Simulation summary

Calculations on the point defect $\mathrm{V_{N}}^{×}$ in cubic Hf$_4$BN$_3$ (Pm$\bar{3}$m) (32-atom host supercell) with HSE12s yield a N(E) within ~0.4 eV of E$_F$ of 0.228 states/eV per atom.

Calculations on a sheet of NbMo3S8 (Cm) (1 layer) with HSE12s yield a theoretical energy gap of 0.00 eV.